hexagonal mercuric oxide by PBE+rVV10L -> electron effective mass 1.86 m0
Ag5CuSn6 in P-3m1, -1.5% biaxial strain in the (0001) plane, other dimensions held by LDA (remark: doubtful) -> total energy per atom referenced to zero strain 6.678 meV per atom